We ran r²SCAN on B14CaMg(110) surface (Imma, no. 74) (half a layer of Mg termination above 2 B, from the bulk band edges) and found that its electron affinity is 3.8 eV.
We ran r²SCAN on the (101) surface of MgHg2 (I4/mmm) (ending in Hg over Mg) and found that its tensile surface stress averaged over directions is 1.0 N/m.
When BiFS2Sr (P4/nmm, no. 129) is calculated with r2SCAN+rVV10, the nearest neighbours (Sr–F) is 2.47 Å and the nearest neighbours (Bi–S) is 2.48 Å.
We ran r2SCAN+rVV10 with HSE06 band edges on a vacant Ag site in AgCd2InSe4 (I-42m, no. 121) and found that its transition level above valence band (0/-1) is 0.07 eV and its transition level below conduction band (0/-1) is 1.13 eV.
When Cu2MgO8V2(001) surface (P2_1/c, no. 14) (O termination above Mg, from the bulk band edges) is calculated with r²SCAN, the ionization potential is 6.6 eV.
We ran r²SCAN on an excess electron self-trapped as a small polaron in Cs3IO5 (Cmcm, no. 63) and found that its trapping energy is 1.52 eV, its level below conduction band is 3.02 eV, its distortion energy is 1.50 eV and its hopping barrier is 0.70 eV.
We ran r2SCAN+rVV10 on AgAuBr2Cl2 (C2/c, no. 15) and found that its energy above hull is 0.0 meV/atom, its cohesive energy is 2.53 eV/atom, its density is 5.74 g/cm³ and its formation energy with spin-orbit coupling is -0.439 eV/atom.
We ran r²SCAN on Ba4InIr3O12(110) surface (C2/m, no. 12) (half a layer of In termination above Ba, O, 2 O, BaO and 2 O) and found that its surface energy is 0.8 J/m².
When a vacant N site in AlNO2Zn2 (Cmc2_1, no. 36) (Δμ from equilibrium with the host's decomposition products) is calculated with r2SCAN with HSE06 band edges (remark: further charges may be stable), the formation energy with Fermi level in mid gap is 2.39 eV.
When N replacing O paired with P replacing Si in zircon-type HfO4Si is calculated with r²SCAN, the metastable transition level above valence band (+4/+3) is -0.41 eV, the metastable transition level above valence band (+3/+2) is -0.34 eV, the metastable transition level above valence band (0/-1) is 6.08 eV and the metastable transition level above valence band (-1/-2) is 4.57 eV.
We ran r²SCAN on BaF6Ir(11-20) surface (R-3, no. 148) (F termination above F, F and BaIr, from the bulk band edges) and found that its electron affinity is 6.4 eV.
When Cr replacing Cu in CdCu2Se3SiTe (Cm, no. 8) is calculated with r2SCAN with HSE06 band edges, the transition level above valence band (+1/0) is 0.78 eV and the transition level below conduction band (+1/0) is 0.60 eV.
When ordered Ga0.75Al0.25Sb(100) surface (P-43m, no. 215) (half a layer of Ga termination above 2 Sb) is calculated with r2SCAN+rVV10, the outer atoms move out from slab middle (Ga) is -1.33 Å.
We ran r²SCAN on a neutral vacant Ca site in CaH2O7P2 (C2/c, no. 15) (in the calcium-rich limit) and found that its unrelaxed formation energy is 13.43 eV and its change of net moment is 2 μB.
We ran r2SCAN with HSE06 band edges on Fe on Zn's site in zinc-blende ZnS (F-43m) (in the growth that favours it most) and found that its formation energy with Fermi level in mid gap is 0.26 eV.
We ran r²SCAN on the (10-10) surface of eta-TiNi3 (P63/mmc) (ending in TiNi over 4 Ni) and found that its work function is 4.5 eV.
We ran r2SCAN+rVV10 with HSE06 band edges on the H interstitial in β-InSe and found that its zero phonon line (electron capture at charge 0) is 0.74 eV, its relaxation energy (electron capture at charge 0) is 0.27 eV, its mean phonon energy (electron capture at charge 0) is 40 meV, its lower bound on the Huang Rhys factor (electron capture at charge 0) is 6.7, its classical barrier to nonradiative capture (electron capture at charge 0) is 0.21 eV and its emission peak if radiative (electron capture at charge 0) is 0.47 eV.
When a Ge interstitial in GeO5Sr3 (P4/ncc, no. 130) (under the most favorable growth conditions for the defect) is calculated with r2SCAN with HSE06 band edges (remark: further charges may be stable), the formation energy with Fermi level in mid gap is 3.74 eV.
We ran r2SCAN with HSE06 band edges on Ge replacing P in marcasite-type FeP2 (Pnnm, no. 58) (under the most favorable growth conditions for the defect) and found that its formation energy with Fermi level in mid gap is 1.21 eV.
We ran HSE06 on cubic Br6K2Pt(331) surface (Fm-3m, no. 225) (2 Br (out of KBr3) termination above KBr (out of KBr3) and Pt, from the bulk band edges) and found that its electron affinity is 5.3 eV.
We ran r2SCAN+U on LaNiO2 (P4/mmm, no. 123) and found that its formation energy is -2.4 eV per atom.
We ran r²SCAN on La11O24Y5(110) surface (C2, no. 5) (La3O4 termination above LaO2, from the bulk band edges) and found that its electron affinity is 0.5 eV.
We ran r²SCAN on dilute B replacing Ge in GeTa3 (I-4, no. 82) and found that its heat of solution at saturation is 0.83 eV and its change of volume is -8.6 Å³ per solute atom.
When the (010) surface of NaInW2O8 (P2/c) (ending in 4 O over NaIn, from the bulk band edges) is calculated with r²SCAN, the electron affinity is 3.6 eV.